compound & space group & case & method & result \\
\hline
Ir$_{2}$Ni & Immm, #71 & V$_{Ir}^{0}$ defect, Ir-rich & r²SCAN & E$_{form}$ 1.82 eV \\
BaCdAsF & P4/nmm & - & a search for surface states (r2SCAN) & calculated extension of empty surface states into the gap from the conduction band edge 0.00 eV; calculated extension of filled surface states into the gap from the valence band edge 0.16 eV; calculated energy range of the band gap covered by surface states 0.16 eV \\
orthorhombic KSCN & - & - & the study of doping limits (r2SCAN, against HSE06's band edges) & E$_{C}$ − E$_{F}$ at the n-type doping limit 1.80 eV; p-type Fermi level limit above E$_{v}$ 1.54 eV \\
NiPdTe & Pnma & (210) surface, no spin & PBEsol & work function φ 4.49 eV \\
Rb2TeSe4 & C2/m & - & r2SCAN+rVV10 & rigidity modulus 12 GPa; Young's modulus 30 GPa \\
Mn$_{2}$Ge$_{3}$O$_{8}$ & C2/m, #12 & - & r2SCAN+U & net magnetic moment μ 0.00 μ_B/atom \\
PdCd$_{15}$Hg$_{8}$Se$_{16}$S$_{8}$ & P1, #1 & - & r2SCAN+rVV10 & mean atomic volume 27.2 A^3/atom \\
Ir$_{3}$V & Pm$\bar{3}$m, #221 & - & r²SCAN & D$_{calc}$ 18.86 g/cm^3; energy above the convex hull of competing phases 19 meV per atom; energy of cohesion 7.02 eV atom⁻¹; total density of states (TDOS) at E$_{F}$ 0.44 per eV per atom \\
InSb$_{3}$Se$_{6}$ & P2$_{1}$/m, #11 & - & r2SCAN+rVV10 & D$_{calc}$ 5.73 g/cm^3; energy above the convex hull of competing phases 11 meV per atom; energy of cohesion 3.09 eV atom⁻¹ \\
stannite-type CdCu$_{2}$SiTe$_{4}$(001) surface & - & - & HSE06, as a correction to r2SCAN+rVV10 & ionisation energy calculated with HSE06 4.94 eV; depth of the HSE06 conduction band edge below the vacuum level at the most stable surface 3.52 eV \\
In$_{4}$Mg$_{8}$CuLi$_{3}$S$_{16}$ & Cm, #8 & - & r²SCAN & mean atomic volume 22.6 A^3/atom \\
NbTiBiO$_{6}$ & Pna2$_{1}$, #33 & - & DD-r2SCANH with spin-orbit coupling & DD-r²SCANH E$_{g}$(min. direct) − E$_{g}$(fundamental) 0.06 eV \\